Simulation summary

Compound; Symmetry; Case; Functional; Result
monoclinic Ni₂Al₉; P2₁/c; neutral vacant aluminum site (VAl) (site 5 of 5), periodic cell with 44 atoms; HSE06; density of states within about 0.4 eV of the Fermi level 0.253 states/eV per atom
tetragonal HfTaV₂Ge₂; P4mm; zirconium on the hafnium site (Zr(Hf)), substitution level 1/4; HISS; density of states within about 0.4 eV of the Fermi level 0.274 states/eV per atom
tetragonal Sc₄AuZn₃; P4/mmm; magnesium on the zinc site (MgZn) (site 3 of 3), substitution level 1/12; GGA-PBEsol; density of states within about 0.4 eV of the Fermi level 0.818 states/eV per atom
monoclinic BaIrO₃; C2/c; scandium on the barium site (ScBa) (10-fold site), substitution level 1/6; optB88-vdW; density of states within about 0.4 eV of the Fermi level 0.571 states/eV per atom
cubic VCo₃; Pm3̄m; cadmium on the cobalt site (Cd(Co)), substitution level 1/24; HSEsol; density of states within about 0.4 eV of the Fermi level 0.341 states/eV per atom
tetragonal YNi₄As₂; P4₂/mnm; neutral vacant arsenic site (VAs), periodic cell with 28 atoms; BEEF-vdW; density of states within about 0.4 eV of the Fermi level 0.818 states/eV per atom
trigonal Zr₂NiAu₃Al₂; P3m1; titanium on the zirconium site (TiZr) (next to 6 Al, 7 Au and 1 Ni), dopant: Ti, 25%; LDA; density of states within about 0.4 eV of the Fermi level 0.537 states/eV per atom
monoclinic ScHf₂Cu₉; C2/m; -; HSE06; density of states within about 0.4 eV of the Fermi level 0.598 states/eV per atom
monoclinic CoPd₃Ni₄; C2/m; iron on the cobalt site (FeCo), substitution level 1/4; GGA-PBEsol; "density of states within about 0.4 eV of the Fermi level 1.291 states/eV per atom; spin polarisation near the Fermi level -60.33 %; net spin moment of the cell 23.11 μB; largest spin moment on one atom 3.005 μB"
orthorhombic Sr₂IrPt₃Ga₄; C222; indium on the gallium site (InGa) (site 3 of 3), substitution level 1/12; HSE06; density of states within about 0.4 eV of the Fermi level 0.341 states/eV per atom
cubic MgPtNiAl; F4̄3m; neutral vacant platinum site (VPt), periodic cell with 32 atoms; LDA; density of states within about 0.4 eV of the Fermi level 0.425 states/eV per atom
LaZnHfAs3; P21/m; neutral Zn interstitial, 24-atom cell; optB88-vdW; density of states within about 0.4 eV of the Fermi level 0.229 states/eV per atom